Computed values

When the bcc-Mo Σ11[1-10](332) STGB with Sc impurities (substituted for Mo, areal solute concentration 4.3 atoms/nm²) is calculated with r²SCAN, the shortest Sc-Mo contact is 2.73 Å, the net Bader charge of the Sc solute atom is 1.42 e and the grain boundary expansion relative to the clean boundary, measured along the boundary normal is 0.10 Å.